Computed values

compound  system  theory  remark  result
a free-standing (111) film of 5 cation layers cut from cubic P-43m ZrO2  with 1 HF taken up on each face per 45 Å² cell  r²SCAN+rVV10  not checked against measurements; the film left that phase as it relaxed, and what it became depends on the search  effective coordination number in cation layer 1 (counted from the surface, mean of both faces) 6.0; effective coordination number in cation layer 2 (counted from the surface, mean of both faces) 6.8; effective coordination number in cation layer 3 (counted from the surface, mean of both faces) 6.8
unsupported (110) nanosheet comprising 8 cationic layers of m-HfO₂ (P21/c)  2 N substituted for 3 O, 1× per 38 Å² surface cell on each side  r²SCAN+rVV10  not checked against measurements  effective coordination number in cation layer 1 (counted from the surface, mean of both faces) 4.9; effective coordination number in cation layer 2 (counted from the surface, mean of both faces) 6.4; effective coordination number in cation layer 3 (counted from the surface, mean of both faces) 6.8; effective coordination number in cation layer 4 (counted from the surface, mean of both faces) 6.6
substrate-free Hf₀.₅Zr₀.₅O₂ film with a thickness of 12 cation layers, cut parallel to the (001) plane of the polar Pca21 crystal  polarization axis c, Hf/Zr/Hf/Zr plane sequence, bare slab, positive and negative faces refer to the as-cut polarization  r²SCAN+rVV10  not checked against measurements; the film left that phase as it relaxed, and what it became depends on the search  effective coordination number in cation layer 1 (counted from the polarization's positive face) 4.7; effective coordination number in cation layer 2 (counted from the polarization's positive face) 5.8; effective coordination number in cation layer 3 (counted from the polarization's positive face) 6.4; effective coordination number in cation layer 4 (counted from the polarization's positive face) 6.5; effective coordination number in cation layer 5 (counted from the polarization's positive face) 6.6; effective coordination number in cation layer 6 (counted from the polarization's positive face) 6.5